Calculations on F6K2Se [P-3m1, trigonal] with r²SCAN yield a Bader partial charge averaged over K sites of 0.91 e, a Bader partial charge averaged over Se sites of 2.31 e and a Bader partial charge averaged over F sites of -0.69 e.